Q: What does PBE+D3 give for rhombohedral Ba3Cd3SiGe2 [R32]?
A: The density of states within about 0.2 eV of the Fermi level is 0.345 states/eV per atom.